Simulation summary

tetragonal CaCuTeF in P4/nmm, #129 by an optimally tuned hybrid (PBE-based, with a spin-orbit correction) → calculated smallest vertical gap minus fundamental gap at the optimally tuned hybrid level 0.11 eV